Relaxed structures from a DFT study of TiI adsorbed on Al-terminated γ-TiAl(110) precovered with 17.5 Al per nm²

They can include metastable forms and reference structures, such as a clean host or a free molecule. Learned potentials proposed many of the starting structures, and made any amorphous part.

A slab (Al72ITi37), relaxed in rev-vdW-DF2 with the first 48 atoms held:
110
Lattice="12.1905 0 0 -4.0635 11.2331 0 0 0 27.5" pbc="T T F"
Al 0 1.404 6
Al 4.064 1.404 6
Al 8.127 1.404 6
Al 0 4.212 6
Al 4.064 4.212 6
Al 8.127 4.212 6
Al 0 7.021 6
Al 4.064 7.021 6
Al 8.127 7.021 6
Al 0 9.829 6
Al 4.064 9.829 6
Al 8.127 9.829 6
Ti 2.032 0 7.404
Ti 6.095 0 7.404
Ti 10.159 0 7.404
Ti 2.032 2.808 7.404
Ti 6.095 2.808 7.404
Ti 10.159 2.808 7.404
Ti -2.032 5.617 7.404
Ti 2.032 5.617 7.404
Ti 6.095 5.617 7.404
Ti -2.032 8.425 7.404
Ti 2.032 8.425 7.404
Ti 6.095 8.425 7.404
Al 0 1.404 8.808
Al 4.064 1.404 8.808
Al 8.127 1.404 8.808
Al 0 4.212 8.808
Al 4.064 4.212 8.808
Al 8.127 4.212 8.808
Al 0 7.021 8.808
Al 4.064 7.021 8.808
Al 8.127 7.021 8.808
Al 0 9.829 8.808
Al 4.064 9.829 8.808
Al 8.127 9.829 8.808
Ti 2.032 0 10.212
Ti 6.095 0 10.212
Ti 10.159 0 10.212
Ti 2.032 2.808 10.212
Ti 6.095 2.808 10.212
Ti 10.159 2.808 10.212
Ti -2.032 5.617 10.212
Ti 2.032 5.617 10.212
Ti 6.095 5.617 10.212
Ti -2.032 8.425 10.212
Ti 2.032 8.425 10.212
Ti 6.095 8.425 10.212
Al -0.002 1.403 11.615
Al 4.064 1.411 11.618
Al 8.129 1.407 11.619
Al -0.001 4.209 11.623
Al 4.06 4.212 11.624
Al 8.132 4.211 11.623
Al 0.001 7.024 11.623
Al 4.059 7.022 11.623
Al 8.131 7.021 11.624
Al 0.002 9.829 11.615
Al 4.061 9.825 11.619
Al 8.127 9.822 11.618
Ti 2.032 0 12.981
Ti 6.092 0.013 12.996
Ti 2.024 2.806 13.021
Ti 6.097 2.818 13.042
Ti 10.165 2.801 13.025
Ti -2.018 5.617 13.017
Ti 2.019 5.616 13.017
Ti 6.095 5.616 12.989
Ti -2.024 8.426 13.021
Ti 2.025 8.431 13.025
Ti 6.093 8.415 13.043
Ti 6.099 11.22 12.996
Al 0.002 1.4 14.4
Al 4.053 1.399 14.4
Al 8.137 1.398 14.399
Al 0 4.209 14.428
Al 4.038 4.204 14.4
Al 8.154 4.205 14.398
Al 0.001 7.023 14.428
Al 4.037 7.027 14.398
Al 8.152 7.028 14.4
Al -0.002 9.833 14.4
Al 4.054 9.834 14.399
Al 8.138 9.833 14.4
Al 6.095 5.614 15.697
Al 2.032 -0.001 15.811
Al 10.171 0.035 15.822
Al 2.019 11.193 15.822
Al 6.093 2.746 15.908
Al 2.043 2.794 15.876
Al 10.152 2.821 15.88
Al 2.04 5.604 15.862
Al 10.151 5.627 15.861
Al -2.043 8.438 15.876
Al 2.038 8.409 15.881
Al 6.098 8.481 15.91
Al 4.039 1.331 17.306
Al 0.009 1.421 17.313
Al 8.148 1.361 17.305
Al 4.066 4.149 17.305
Al 0.002 4.218 17.323
Al 8.128 4.174 17.295
Al -0.002 7.014 17.323
Al 4.061 7.059 17.295
Al 8.128 7.083 17.304
Al -0.009 9.81 17.314
Al 4.043 9.871 17.306
Al 8.152 9.901 17.306
Ti 6.096 5.619 18.393
I 6.096 5.622 20.969

A slab (Al72ITi37), relaxed in rev-vdW-DF2 with the first 48 atoms held:
110
Lattice="12.1905 0 0 -4.0635 11.2331 0 0 0 27.5" pbc="T T F"
Al 0 1.404 6
Al 4.064 1.404 6
Al 8.127 1.404 6
Al 0 4.212 6
Al 4.064 4.212 6
Al 8.127 4.212 6
Al 0 7.021 6
Al 4.064 7.021 6
Al 8.127 7.021 6
Al 0 9.829 6
Al 4.064 9.829 6
Al 8.127 9.829 6
Ti 2.032 0 7.404
Ti 6.095 0 7.404
Ti 10.159 0 7.404
Ti 2.032 2.808 7.404
Ti 6.095 2.808 7.404
Ti 10.159 2.808 7.404
Ti -2.032 5.617 7.404
Ti 2.032 5.617 7.404
Ti 6.095 5.617 7.404
Ti -2.032 8.425 7.404
Ti 2.032 8.425 7.404
Ti 6.095 8.425 7.404
Al 0 1.404 8.808
Al 4.064 1.404 8.808
Al 8.127 1.404 8.808
Al 0 4.212 8.808
Al 4.064 4.212 8.808
Al 8.127 4.212 8.808
Al 0 7.021 8.808
Al 4.064 7.021 8.808
Al 8.127 7.021 8.808
Al 0 9.829 8.808
Al 4.064 9.829 8.808
Al 8.127 9.829 8.808
Ti 2.032 0 10.212
Ti 6.095 0 10.212
Ti 10.159 0 10.212
Ti 2.032 2.808 10.212
Ti 6.095 2.808 10.212
Ti 10.159 2.808 10.212
Ti -2.032 5.617 10.212
Ti 2.032 5.617 10.212
Ti 6.095 5.617 10.212
Ti -2.032 8.425 10.212
Ti 2.032 8.425 10.212
Ti 6.095 8.425 10.212
Al -0.002 1.401 11.619
Al 4.064 1.397 11.618
Al 8.129 1.405 11.615
Al 0.002 4.216 11.618
Al 4.062 4.212 11.615
Al 8.127 4.219 11.618
Al 0.005 7.019 11.623
Al 4.063 7.018 11.623
Al 8.123 7.02 11.624
Al 0.004 9.829 11.624
Al 4.064 9.832 11.623
Al 8.122 9.831 11.623
Ti 6.103 0.002 13.021
Ti 10.152 0.007 13.025
Ti 2.035 2.795 12.996
Ti 6.095 2.809 12.981
Ti 10.155 2.821 12.996
Ti -2.03 5.626 13.042
Ti 2.038 5.61 13.025
Ti 6.087 5.615 13.021
Ti -2.032 8.425 12.989
Ti 2.045 8.425 13.017
Ti 6.082 8.425 13.017
Ti -2.034 11.223 13.042
Al -0.009 1.409 14.399
Al 4.074 1.408 14.4
Al 8.125 1.408 14.401
Al 0.01 4.207 14.398
Al 4.065 4.208 14.4
Al 8.116 4.207 14.4
Al 0.027 7.013 14.397
Al 4.063 7.018 14.429
Al 8.102 7.013 14.4
Al 0.025 9.836 14.401
Al 4.064 9.832 14.428
Al 8.101 9.836 14.398
Al -2.032 8.424 15.698
Al 2.044 2.845 15.822
Al 6.095 2.808 15.811
Al 10.146 2.769 15.822
Al 6.084 0.013 15.876
Al 2.034 0.058 15.908
Al 2.026 5.631 15.881
Al 6.106 5.602 15.876
Al 10.156 5.556 15.907
Al 2.023 8.437 15.862
Al 6.104 8.413 15.861
Al 6.102 11.218 15.88
Al -0.021 1.445 17.306
Al 8.118 1.385 17.314
Al 4.088 1.476 17.306
Al 8.102 4.139 17.306
Al 0.02 4.169 17.305
Al 4.072 4.23 17.313
Al 0.002 6.981 17.295
Al 4.066 7.026 17.323
Al 8.127 6.957 17.304
Al 4.062 9.822 17.323
Al -0.001 9.892 17.306
Al 8.125 9.867 17.295
Ti -2.032 8.423 18.393
I -2.032 8.435 20.969
